PBEsol run on H-passivated Si(100)-2×1 surface made up of H–Si–Si–H dimers, band of the bend of CH bonded to two C (mixed with the C-C stretch of CH bonded to two C; the 2nd highest in wavenumber of 9 such; one mode per cell) at the reacting site after the step Si-H* + SiPh(OMe)3 → Si-SiPh(OMe)2* + MeOH, lateral cell size 1.2 nm² (remark: the product may have lower forms) finished: harmonic frequency ω = 1414 cm^-1
HSE06 run on diamond-cubic germanium, Sn-P pair (Sn_Ge–P_Ge), at the measured lattice, charge +1, C3v symmetry, local vibrational mode: the 2nd highest of 2 finished: harmonic frequency calculated in the 64-atom host supercell with one k-point = 349 cm^-1
r2SCAN+rVV10 run on amorphous SiO₂ surface model (OH coverage = 4.1 nm⁻²), band of the symmetric Si-O stretch of O bonded to two Si (mixed with the rock of CH3 bonded to Si; motion of the slab's own bonds; 2 modes per cell) at the reacting site after the step O-H* + O-SiMe2(NMe2)* → (O)2SiMe2* + HNMe2 (earlier: SiMe2(NMe2)2 binds at O-H and loses NMe2 as HNMe2), lateral cell size 1.5 nm² (remark: such values missed their lab check in r2SCAN+rVV10; one small patch, and a learned potential made the glass; the product may have lower forms; less sure, as it couples to atoms that were held) finished: intensity-weighted ⟨ν̃_harm⟩ = 755 cm^-1
HSE06 at r2SCAN's lattice run on sphalerite zinc telluride, substitutional N impurity at the Te site (N_Te), charge -1, Td symmetry, local vibrational mode: the 2nd highest of 2, mostly of atoms other than the defect's N finished: harmonic frequency calculated in the 64-atom host supercell with one k-point = 236 cm^-1
rev-vdW-DF2 run on β-Si3N4(0001) with 6.0 NH2 and 6.0 NH per nm², band of the N-H stretch of weakly hydrogen-bonded NH bonded to two Si (one mode per cell) at the reacting site after the step N-H* + SiCl4 → N-SiCl3* + HCl, 1.5 nm² cell (remark: such values missed their lab check in r2SCAN+rVV10; the product may have lower forms) finished: harmonic frequency ω = 3361 cm^-1
r2SCAN+rVV10 run on bare Ru(0001), band of the symmetric W-F stretch of F bonded to Ru and W (one mode per cell) at the reacting site before the step WF5* → WF4* + F* (earlier: WF6 dissociates at its bond to F), 1.0 nm² cell (remark: such values missed their lab check in r2SCAN+rVV10) finished: harmonic frequency ω = 530 cm^-1
r2SCAN+rVV10 run on Ga₂O₃(010) (β phase, clean surface), band of the Si-O stretch of O bonded to two Ga and Si (one mode per cell) at the reacting site after the step SiMe3(NMe2) → SiMe3* + NMe2*, lateral cell size 1.4 nm² (remark: such values missed their lab check in r2SCAN+rVV10; the product may have lower forms) finished: harmonic frequency ω = 783 cm^-1
r2SCAN+rVV10 run on hydroxylated α-Al2O3(0001), with 15.3 bridging OH per nm², band of the Al-O stretch of OH bonded to two Al (mixed with the bend of OH bonded to two Al; 3 modes per cell) at the reacting site after the step O-H* + MoCl5 → O-MoCl4* + HCl, 1.4 nm² cell (remark: such values missed their lab check in r2SCAN+rVV10; the product may have lower forms; less sure, as it couples to atoms that were held) finished: intensity-weighted ⟨ν̃_harm⟩ = 713 cm^-1
r2SCAN+rVV10 run on adsorbate-free Ir(111), loss peak (mostly the umbrella of CH3 bonded to Al) in the infrared difference spectrum (after less before, reacting groups only, field normal to the surface, 20 cm-1 line width) of the step Cl* + AlMe2* → AlMe2Cl (earlier: AlMe2Cl monomer dissociates at its bond to Cl), lateral cell size 1.0 nm² (remark: such values missed their lab check in r2SCAN+rVV10; the product may have lower forms) finished: harmonic frequency ω = 1190 cm^-1
r2SCAN+rVV10 run on adsorbate-free Mo(110), band of the wag of CH2 bonded to C and three Mo (mixed with the wag of CH2 bonded to C and two Mo; one mode per cell) at the reacting site after the step Et* → CH2=CH2* + H* (earlier: Et is adsorbed alone), lateral cell size 1.1 nm² (remark: such values missed their lab check in r2SCAN+rVV10; the product may have lower forms) finished: harmonic frequency ω = 1090 cm^-1, ν̃_harm with H replaced by ²H = 844 cm^-1
r2SCAN+rVV10 run on bare W(110), band of the skeletal bend at C bonded to three C and Ru (the 3rd highest in wavenumber of 3 such; 2 modes per cell) at the reacting site after the step Ru(dmbd)(CO)3 → Ru(dmbd)(CO)2* + CO* (dmbd = 2,3-dimethylbutadiene), 1.1 nm² cell (remark: such values missed their lab check in r2SCAN+rVV10; the product may have lower forms) finished: intensity-weighted ⟨ν̃_harm⟩ = 444 cm^-1, ν̃_harm with H replaced by ²H = 383 cm^-1
HSE06 at r2SCAN's lattice run on ZB gallium arsenide, vacancy-N pair (Va_Ga–N_As), charge -1, C3v symmetry, local vibrational mode: the 2nd highest of 2 (remark: the ground state's spin is unsure; the cell may be too small) finished: harmonic frequency calculated in the 64-atom host supercell with one k-point = 314 cm^-1